First-principles data

We ran DFT-r2SCAN on Ta$_2$GaN [P6$_3$/mmc] and found that its density is 13.59 g/cc, its E$_{compound}$ − E$_{competing}$ phases is 132 meV/atom, its cohesive energy per atom is 6.60 eV per atom and its DOS(E$_F$) is 0.29 per eV per atom. We ran HSEsol on Zn$_{29}$PtTe$_{24}$S$_6$ [C2] (nonmagnetic calculation) and found that its density is 5.72 g/cc.